First-principles data

## tetragonal Nb8Pt (space group I4/mmm)
DFT-PBEsol results
formation enthalpy: -0.19 eV/atom

## Na2CdGeO4 (space group I-4)
DFT-r2SCAN results
formation enthalpy: -1.76 eV/atom

## CaNi2SiAs (space group I4mm), P substituting for As, 1 in 5
MS-PBEl results
remark: doubtful: it includes the strain energy of another functional's geometry
energy of substitution: -0.32 eV

## Ag2CuSnTe4 (space group I-42m), (100) surface, 15.3 Å film
BEEF-vdW results
remark: doubtful: it includes the strain energy of another functional's geometry
surface formation energy: 0.38 J/m²

## tetragonal Al4Ta2Zr (space group I4/mmm), neutral Zr-on-Al antisite defect, supercell of 28 atoms
DFT-PBEsol results
density of electronic states g(E) within roughly 0.4 eV on either side of the Fermi level: 0.525 states/eV per atom

## tetragonal CdSn4Te5(001) surface (space group I4/mmm), 15.5 Å slab
BEEF-vdW results
density of electronic states g(E) within roughly 0.2 eV on either side of the Fermi level: 0.142 states/eV per atom

## monoclinic C3GeSi2 (space group Cm), neutral C monovacancy (site 3 of 3), supercell of 54 atoms
DFT-HSE06 results
displacement d_max of the most displaced host atom: 0.759 Å

## hexagonal As4Rh6Sr (space group P-6m2)
HSE12s results
density of electronic states g(E) within roughly 0.4 eV on either side of the Fermi level: 0.359 states/eV per atom